KLaTi2O6 in C2/c, No. 15 | DFT (r2SCAN) | ⟨V_Bader⟩(K): 19.6 Å3 | ⟨V_Bader⟩(La): 19.0 Å3 | ⟨V_Bader⟩(Ti): 8.6 Å3 | ⟨V_Bader⟩(O): 18.4 Å3
L12 NdPt3 | DFT (r2SCAN) | ⟨V_Bader⟩(Nd): 15.3 Å3 | ⟨V_Bader⟩(Pt): 19.2 Å3
Pd7Bi2Te2 in C2/m, No. 12 | DFT (r2SCAN) | ⟨V_Bader⟩(Pd): 18.1 Å3 | ⟨V_Bader⟩(Bi): 22.6 Å3 | ⟨V_Bader⟩(Te): 23.1 Å3
Li3RaAs2 in C2/m, No. 12 | DFT (r2SCAN) | ⟨V_Bader⟩(Li): 4.0 Å3 | ⟨V_Bader⟩(Ra): 32.8 Å3 | ⟨V_Bader⟩(As): 44.6 Å3
Co7Sb2O12 in C2 | r2SCAN+U | ⟨V_Bader⟩(Co): 10.2 Å3 | ⟨V_Bader⟩(Sb): 9.0 Å3 | ⟨V_Bader⟩(O): 12.5 Å3
Ag5F6 in C2/m, No. 12 | DFT (r2SCAN) | ⟨V_Bader⟩(Ag): 17.3 Å3 | ⟨V_Bader⟩(F): 13.0 Å3
LaRhCuGaSn in P4/nmm, No. 129 | DFT (r2SCAN) | ⟨V_Bader⟩(La): 22.3 Å3 | ⟨V_Bader⟩(Rh): 22.9 Å3 | ⟨V_Bader⟩(Cu): 16.9 Å3 | ⟨V_Bader⟩(Ga): 18.1 Å3 | ⟨V_Bader⟩(Sn): 20.6 Å3
Sn3PS4F3 in R3, No. 146 | DFT (r2SCAN) | ⟨V_Bader⟩(Sn): 28.8 Å3 | ⟨V_Bader⟩(P): 10.3 Å3 | ⟨V_Bader⟩(S): 30.7 Å3 | ⟨V_Bader⟩(F): 15.8 Å3
Ba5Au2Ga2 in Cmce, No. 64 | DFT (r2SCAN) | ⟨V_Bader⟩(Ba): 32.2 Å3 | ⟨V_Bader⟩(Au): 45.0 Å3 | ⟨V_Bader⟩(Ga): 40.8 Å3
C10H13CuN3O6 in P-1, No. 2 | r2SCAN+rVV10 | ⟨V_Bader⟩(N): 12.6 Å3 | ⟨V_Bader⟩(H): 4.6 Å3 | ⟨V_Bader⟩(Cu): 11.2 Å3 | ⟨V_Bader⟩(C): 8.3 Å3 | ⟨V_Bader⟩(O): 16.1 Å3
LaFe2C2 in Fddd, No. 70 | DFT (r2SCAN) | ⟨V_Bader⟩(La): 18.7 Å3 | ⟨V_Bader⟩(Fe): 9.8 Å3 | ⟨V_Bader⟩(C): 11.1 Å3
Y2PdAg3 in Pmm2, No. 25 | DFT (r2SCAN) | ⟨V_Bader⟩(Y): 16.4 Å3 | ⟨V_Bader⟩(Pd): 24.3 Å3 | ⟨V_Bader⟩(Ag): 24.1 Å3
CuGaGeTe4 in I-4, No. 82 | r2SCAN+rVV10 | ⟨V_Bader⟩(Cu): 17.0 Å3 | ⟨V_Bader⟩(Ga): 18.1 Å3 | ⟨V_Bader⟩(Ge): 20.7 Å3 | ⟨V_Bader⟩(Te): 36.7 Å3
TiTa2Nb3 in C2/m, No. 12 | DFT (r2SCAN) | ⟨V_Bader⟩(Ti): 11.8 Å3 | ⟨V_Bader⟩(Ta): 20.3 Å3 | ⟨V_Bader⟩(Nb): 18.2 Å3
LaCrAl11 in C2/m | DFT (r2SCAN) | ⟨V_Bader⟩(La): 22.3 Å3 | ⟨V_Bader⟩(Cr): 17.1 Å3 | ⟨V_Bader⟩(Al): 16.9 Å3
Ti3CSbN in P-3m1, No. 164 | DFT (r2SCAN) | ⟨V_Bader⟩(Ti): 9.1 Å3 | ⟨V_Bader⟩(C): 13.4 Å3 | ⟨V_Bader⟩(Sb): 25.2 Å3 | ⟨V_Bader⟩(N): 12.1 Å3
B2 LuHg | DFT (r2SCAN) | ⟨V_Bader⟩(Lu): 16.2 Å3 | ⟨V_Bader⟩(Hg): 31.1 Å3
C14H16Cl2GaNP2S2 in P-1, No. 2 | r2SCAN+rVV10 | ⟨V_Bader⟩(Cl): 34.0 Å3
SrCaNi4Sn2 in P-6m2, No. 187 | DFT (r2SCAN) | ⟨V_Bader⟩(Sr): 20.9 Å3 | ⟨V_Bader⟩(Ca): 15.0 Å3 | ⟨V_Bader⟩(Ni): 18.7 Å3 | ⟨V_Bader⟩(Sn): 27.1 Å3
Cu12VAs3S16 in R3c, No. 161 | DFT (r2SCAN) | ⟨V_Bader⟩(Cu): 13.4 Å3 | ⟨V_Bader⟩(V): 9.2 Å3 | ⟨V_Bader⟩(As): 15.3 Å3 | ⟨V_Bader⟩(S): 22.7 Å3
Ba2MnB6O12 in R-3, No. 148 | r2SCAN+U | ⟨V_Bader⟩(Ba): 23.8 Å3 | ⟨V_Bader⟩(Mn): 10.2 Å3 | ⟨V_Bader⟩(B): 1.6 Å3 | ⟨V_Bader⟩(O): 15.0 Å3
PaOBrCl in R3m, No. 160 | r2SCAN+rVV10 | ⟨V_Bader⟩(Pa): 17.8 Å3 | ⟨V_Bader⟩(O): 11.0 Å3 | ⟨V_Bader⟩(Br): 32.6 Å3 | ⟨V_Bader⟩(Cl): 28.8 Å3
YBiO3 in C2/c, No. 15 | DFT (r2SCAN) | ⟨V_Bader⟩(Y): 12.7 Å3 | ⟨V_Bader⟩(Bi): 22.2 Å3 | ⟨V_Bader⟩(O): 15.6 Å3
Ca4N2S in Cmcm | DFT (r2SCAN) | ⟨V_Bader⟩(Ca): 13.9 Å3 | ⟨V_Bader⟩(N): 22.3 Å3 | ⟨V_Bader⟩(S): 32.3 Å3
NbIrZn in Cmcm | DFT (r2SCAN) | ⟨V_Bader⟩(Nb): 13.2 Å3 | ⟨V_Bader⟩(Ir): 21.6 Å3 | ⟨V_Bader⟩(Zn): 12.4 Å3
Ba4MnSn3O12 in Im-3m | r2SCAN+U | ⟨V_Bader⟩(Ba): 21.0 Å3 | ⟨V_Bader⟩(Mn): 7.1 Å3 | ⟨V_Bader⟩(Sn): 9.5 Å3 | ⟨V_Bader⟩(O): 12.6 Å3
BaSrLaNbO6 in P222, No. 16 | DFT (r2SCAN) | ⟨V_Bader⟩(Ba): 23.6 Å3 | ⟨V_Bader⟩(Sr): 17.7 Å3 | ⟨V_Bader⟩(La): 17.8 Å3 | ⟨V_Bader⟩(Nb): 8.9 Å3 | ⟨V_Bader⟩(O): 14.9 Å3
TlCaMnBr6 in P-3, No. 147 | r2SCAN+U+rVV10 | ⟨V_Bader⟩(Tl): 26.6 Å3 | ⟨V_Bader⟩(Ca): 13.8 Å3 | ⟨V_Bader⟩(Mn): 12.3 Å3 | ⟨V_Bader⟩(Br): 38.1 Å3
Y2ZnTiO6 in R3, No. 146 | DFT (r2SCAN) | ⟨V_Bader⟩(Y): 12.6 Å3 | ⟨V_Bader⟩(Zn): 9.1 Å3 | ⟨V_Bader⟩(Ti): 6.9 Å3 | ⟨V_Bader⟩(O): 13.1 Å3
HfPt6Zn5 in Cmmm, No. 65 | DFT (r2SCAN) | ⟨V_Bader⟩(Hf): 11.5 Å3 | ⟨V_Bader⟩(Pt): 18.9 Å3 | ⟨V_Bader⟩(Zn): 10.6 Å3
Mg6PtAg2 in P-3m1, No. 164 | DFT (r2SCAN) | ⟨V_Bader⟩(Mg): 7.9 Å3 | ⟨V_Bader⟩(Pt): 36.7 Å3 | ⟨V_Bader⟩(Ag): 41.7 Å3
Ag2CoScF7 in Imma, No. 74 | r2SCAN+U | ⟨V_Bader⟩(Ag): 20.0 Å3 | ⟨V_Bader⟩(Co): 9.0 Å3 | ⟨V_Bader⟩(Sc): 8.1 Å3 | ⟨V_Bader⟩(F): 13.8 Å3